{"formula": "RbClF", "sg": "I4/mmm", "xc": "PBE0", "calculated Eg (direct) [eV]": 5.60, "crystal density [g/cm3]": 3.02}
{"formula": "pyrochlore Lu2Ti2O7", "sg": "Fd-3m", "xc": "DFT (r2SCAN)", "calculated Eg (direct) [eV]": 3.13}